Within DFT-r2SCAN, Al substituting for Si at the (101) twin boundary in MnP-type NiSi (substituting for Si 3.2 Å from the boundary plane, one solute atom per 1.01 nm²) (remark: not checked against measurements) is found to have an E$_{seg}$ vs. substitutional solute in bulk NiSi (E$_{seg}$ < 0: segregation favored) of -0.12 eV.